Computed values

Q: What does r²SCAN give for the (110) surface of Cu4 In1 Mg1 (space group F-43m) (terminated by 2 Cu, with MgCu2In beneath)?
A: The work function is 4.2 eV.

Task: estimate the r²SCAN result for the (0001) surface of hP12-tungsten diboride (space group P63/mmc) (W-terminated, with B beneath).
Answer: work function 4.8 eV

Task: estimate the r²SCAN result for the (110) surface of C15 ThMg2 (Mg-terminated, with ThMg beneath).
Answer: work function 3.6 eV

Task: estimate the r²SCAN result for the (110) surface of CsNa2Si17 (space group Fd-3m) (ending in 2 Si over 3 Si).
Answer: work function 4.3 eV